Ru1 Si2 Ti2 (Immm, #71) by r2SCAN meta-GGA → distance from Ru to its farthest first-shell neighbor 2.343 Å
Br2 Cd1 F1 Tl1 (P21/m, #11), -1% biaxial strain parallel to (001) by r2SCAN meta-GGA → computed energy band gap 3.71 eV